near-interface Ga vacancy, Al2SiO5 on (0001) GaN, 6.1 Å deep in GaN from interface 1, the Ga-polar (0001) face of GaN in contact with Al2SiO5, 4-fold N coordinated
functional: TASK
remark: one site in one model; the same calculation in HSE06 missed its lab check
disproportionation energy U_eff for 2 D^q → D^(q+1) + D^(q−1), q = -1: 0.44 eV
disproportionation energy U_eff for 2 D^q → D^(q+1) + D^(q−1), q = -2: 0.43 eV